compound  symmetry  method  cell volume per atom [Å^3/atom]
ordered Ba₀.₅Ca₀.₅As  P6̄m2, #187  SevenNet-0 (machine-learned potential)  32
Hf₄GaSi  I422, #97  DFT (PBEsol)  19